r2SCAN+rVV10 predicts that AgInZrSe3 in #11 has a ΔH_f of -0.89 eV per atom.